Simulation summary

## Ir2Co (I4/mmm), (001) surface, 10.9 Å film
GGA-PBEsol results
surface energy: 3.25 J/m2

## NaAuO2 (Cmcm), (100) slab, film 5.4 angstroms in thickness
HISS results
remark: doubtful: it includes the strain energy of another functional's geometry
surface energy: 0.23 J/m2

## CrIr (Pmma), (100) surface, 6.3 Å film
GGA-PBEsol results
surface energy: 2.98 J/m2

## In2AsSb (Pmc21), (110) surface, 11.6 Å film
HSE results
remark: doubtful: it includes the strain energy of another functional's geometry
surface energy: 0.38 J/m2

## NiAuSn4 (P4/mmm), (101) slab, film 11.2 angstroms in thickness
GGA-PBEsol results
surface energy: 0.56 J/m2

## Ba6O5F (C2/m), (010) slab, film 17.4 angstroms in thickness
HSE results
remark: doubtful: it includes the strain energy of another functional's geometry
surface energy: 0.81 J/m2

## Pb2SnSeTe2 (P3m1), (11-20) surface, 8.9 Å film
optB86b-vdW results
remark: doubtful: it includes the strain energy of another functional's geometry
surface energy: 0.45 J/m2

## SrGaAlS4 (P4/nbm), (100) slab, film 11.0 angstroms in thickness
r²SCAN results
surface energy: 0.30 J/m2

## MgZn3Se3Te (P3m1), (11-20) slab, film 10.3 angstroms in thickness
PET-OMAD-S (machine-learned potential) results
surface energy: 0.31 J/m2

## Fe (P6/mmm), (11-20) slab, film 7.6 angstroms in thickness
r²SCAN results
remark: doubtful
surface energy: 2.35 J/m2
observed: Fe (α (bcc), Im-3m): mean surface energy 2.2 J/m²

## TaMoN2 (P-6m2), (11-20) slab, film 7.2 angstroms in thickness
GGA-PBEsol results
surface energy: 2.85 J/m2

## Sr2InSn (Fm-3m), (110) surface, 11.3 Å film
vdW-DF-cx results
remark: doubtful: it includes the strain energy of another functional's geometry
surface energy: 0.65 J/m2

## SnGe4Se4Te (R3m), (11-20) surface, 8.0 Å film
GGA-PBEsol results
surface energy: 0.31 J/m2

## Ba6Mg2In (Fmmm), (100) slab, film 6.1 angstroms in thickness
GGA-PBEsol results
surface energy: 0.40 J/m2

## Fe4Pd3Ni (C2/m), (010) slab, film 6.8 angstroms in thickness
GGA-PBEsol results
surface energy: 2.26 J/m2

## SrLaIn (P63/mmc), (11-20) slab, film 11.2 angstroms in thickness
GGA-PBEsol results
surface energy: 0.83 J/m2

## Sc4Zr5 (I4/mmm), (110) slab, film 13.5 angstroms in thickness
WC results
remark: doubtful: it includes the strain energy of another functional's geometry
surface energy: 1.24 J/m2

## InBi3Te4 (I4/mmm), (100) slab, film 12.8 angstroms in thickness
HSE03 results
remark: doubtful: it includes the strain energy of another functional's geometry
surface energy: 0.18 J/m2

## RbNbCl6 (R-3), (11-20) slab, film 14.1 angstroms in thickness
MS0 results
remark: doubtful: it includes the strain energy of another functional's geometry
surface energy: 0.04 J/m2

## Y3FeAl3Sn2 (P-62m), (10-10) slab, film 18.6 angstroms in thickness
r²SCAN results
surface energy: 1.15 J/m2

## FrPbBi (Imm2), (010) slab, film 14.3 angstroms in thickness
GGA-PBEsol results
surface energy: 0.19 J/m2

## Sr2Ti2As2OF2 (I4/mmm), (100) surface, 8.0 Å film
PET-OMat-S (machine-learned potential) results
surface energy: 0.87 J/m2

## ordered W0.4Mo0.6 (I4/mmm), (110) slab, film 4.4 angstroms in thickness
HSE results
remark: doubtful: it includes the strain energy of another functional's geometry
surface energy: 3.29 J/m2

## Cu5Al (P-62m), (10-10) surface, 15.3 Å film
HSE results
remark: doubtful: it includes the strain energy of another functional's geometry
surface energy: 1.60 J/m2